Calculated properties

formula; space group; case; method; remark; electron affinity [eV]
(010) HgSbTeI surface; Cm; 4.2 Å film; r²SCAN; -; 3.47
yttrium iron fluoride YFeF6; -; 2D slab; r²SCAN; -; 5.99
HfSHBr; -; sheet; GGA-PBEsol; doubtful; 4.25
PbZrO3 (lead zirconate); P21/c; (001) surface, 11.3 Å film; HSE06; -; 2.11